Formula; System; Functional; Remark; Arrhenius activation energy at 250 °C, relative to the adsorbed state [eV]; log10[k(250 °C)/s⁻¹] for the adsorbed precursor state reacting; log kb (base 10, backward reaction, s⁻¹) at 250 °C; log10 of the reactive sticking probability at 250 °C
amorphous SiO2 with 4.1 OH/nm²; "reaction [CH2O3S]H* + RuO4 → [CH2O3S]ORuO2(OH)* at a full inhibitor layer of methanesulfonic acid (bound by MeSO3H + OH* → CH3SO3* + H2O; 3.4 per nm²), less one molecule per cell,, 1.45 nm² supercell, gas pressure 10 Pa"; transition-state theory on rev-vdW-DF2//r2SCAN+rVV10; "not checked against measurements; an unconfirmed saddle; one patch of a glass that a learned potential made; the slab has a lower form; with estimated vibrations"; 1.36; -1.5; -1.2; -13.4